{"formula": "Ti4InPb", "sg": "Amm2", "case": "1 + 1 superlattice", "xc": "PET-OMat-S (machine-learned potential)", "Debye characteristic temperature from elastic data [K]": 273.5}
{"formula": "MoIrCo2", "sg": "Amm2", "xc": "MACE-MPA-0 (machine-learned potential)", "Debye characteristic temperature from elastic data [K]": 455.0}
{"formula": "ZrTiPd4", "sg": "Cmmm", "xc": "MACE-MPA-0 (machine-learned potential)", "Debye characteristic temperature from elastic data [K]": 272.1}
{"formula": "PdPtNi6", "sg": "P-6m2", "case": "1 + 1 superlattice", "xc": "PET-OMat-S (machine-learned potential)", "Debye characteristic temperature from elastic data [K]": 350.9}
{"formula": "FeMnWMoV4", "sg": "No. 25", "case": "1/1 SL", "xc": "SevenNet-0 (machine-learned potential)", "Debye characteristic temperature from elastic data [K]": 205.8}
{"formula": "MgZnC (magnesium zinc carbide)", "sg": "No. 216", "case": "1/1 SL", "xc": "SevenNet-l3i5 (machine-learned potential)", "Debye characteristic temperature from elastic data [K]": 573.1}
{"formula": "ZrScCu2Si2 (zirconium scandium copper silicide)", "sg": "No. 11", "case": "1/1 SL", "xc": "PET-OMat-S (machine-learned potential)", "Debye characteristic temperature from elastic data [K]": 484.7}
{"formula": "intermetallic ZrTiAl6", "sg": "No. 107", "case": "1/1 SL", "xc": "EAM (force field)", "Debye characteristic temperature from elastic data [K]": 250.3}
{"formula": "SrSbO2Br", "sg": "P21/m", "xc": "MACE-MPA-0 (machine-learned potential)", "Debye characteristic temperature from elastic data [K]": 222.6}
{"formula": "MgZnS2 (magnesium zinc sulfide)", "sg": "No. 156", "case": "1/1 SL", "xc": "WC", "Debye characteristic temperature from elastic data [K]": 323.0}
{"formula": "SnPbCdZnK2Rb2", "sg": "No. 8", "case": "1/1 SL", "xc": "PET-MAD-S 1.6 (machine-learned potential)", "Debye characteristic temperature from elastic data [K]": 129.3}
{"formula": "SrCaO2 (strontium calcium oxide)", "sg": "No. 166", "case": "2/2 SL", "xc": "r2SCAN", "Debye characteristic temperature from elastic data [K]": 528.5}
{"formula": "Zn3Cd3SeSTe4", "sg": "No. 6", "case": "1/1 SL", "xc": "Stillinger-Weber (force field)", "Debye characteristic temperature from elastic data [K]": 231.0}
{"formula": "intermetallic V3Mo3Sn2", "sg": "No. 155", "case": "1/1 SL", "xc": "PET-MAD-S 1.6 (machine-learned potential)", "Debye characteristic temperature from elastic data [K]": 418.1}
{"formula": "MnLi2Br2Cl2", "sg": "No. 65", "case": "1/1 SL", "xc": "SevenNet-l3i5 (machine-learned potential)", "Debye characteristic temperature from elastic data [K]": 227.4}
{"formula": "intermetallic PtAuAl", "sg": "No. 65", "case": "1/1 SL", "xc": "r2SCAN", "Debye characteristic temperature from elastic data [K]": 176.6}
{"formula": "intermetallic MgZrCo2Ni2", "sg": "No. 44", "case": "1/1 SL", "xc": "rVV10", "Debye characteristic temperature from elastic data [K]": 441.9}
{"formula": "Ba2AgIrS4", "sg": "C2/m", "case": "1 + 1 superlattice", "xc": "PET-MAD-S 1.6 (machine-learned potential)", "Debye characteristic temperature from elastic data [K]": 168.5}
{"formula": "SrCaAgMg", "sg": "Pm", "case": "1 + 1 superlattice", "xc": "PET-MAD-S 1.6 (machine-learned potential)", "Debye characteristic temperature from elastic data [K]": 186.0}
{"formula": "Cu2Rb2SSe", "sg": "No. 38", "xc": "PET-MAD-S 1.6 (machine-learned potential)", "Debye characteristic temperature from elastic data [K]": 164.4}
{"formula": "Mg2ZrTiO6 (magnesium zirconium titanium oxide)", "sg": "No. 146", "case": "1/1 SL", "xc": "SevenNet-l3i5 (machine-learned potential)", "Debye characteristic temperature from elastic data [K]": 614.0}
{"formula": "B2 MoW", "sg": "Pm-3m", "case": "1 + 1 superlattice", "xc": "r2SCAN", "Debye characteristic temperature from elastic data [K]": 416.1}
{"formula": "Ti2Cu5Ni5", "sg": "Pmmm", "case": "1 + 1 superlattice", "xc": "PBEsol", "Debye characteristic temperature from elastic data [K]": 449.6}
{"formula": "PdPbSe (palladium lead selenide)", "sg": "No. 29", "xc": "MACE-MPA-0 (machine-learned potential)", "Debye characteristic temperature from elastic data [K]": 155.2}
{"formula": "intermetallic LaCuHgAu", "sg": "No. 38", "case": "1/1 SL", "xc": "PET-MAD-S 1.6 (machine-learned potential)", "Debye characteristic temperature from elastic data [K]": 134.2}
{"formula": "Hf3SnN (hafnium tin nitride)", "sg": "No. 63", "xc": "PET-OMat-S (machine-learned potential)", "Debye characteristic temperature from elastic data [K]": 277.6}
{"formula": "LaLuO3 (lanthanum lutetium oxide)", "sg": "No. 10", "case": "1/1 SL", "xc": "PBEsol", "Debye characteristic temperature from elastic data [K]": 320.3}
{"formula": "InCuYTbC", "sg": "No. 47", "case": "1/1 SL", "xc": "SevenNet-0 (machine-learned potential)", "Debye characteristic temperature from elastic data [K]": 248.4}
{"formula": "intermetallic MgHfZr", "sg": "No. 10", "case": "1/1 SL", "xc": "PBEsol", "Debye characteristic temperature from elastic data [K]": 299.6}
{"formula": "NiSiGe", "sg": "No. 123", "case": "2/2 SL", "xc": "HSE06", "Debye characteristic temperature from elastic data [K]": 357.5}
{"formula": "intermetallic Co2Cu2NiAg", "sg": "No. 38", "case": "1/1 SL", "xc": "EAM (force field)", "Debye characteristic temperature from elastic data [K]": 301.3}
{"formula": "La2NiPtGe4", "sg": "Amm2", "case": "1 + 1 superlattice", "xc": "SevenNet-l3i5 (machine-learned potential)", "Debye characteristic temperature from elastic data [K]": 223.9}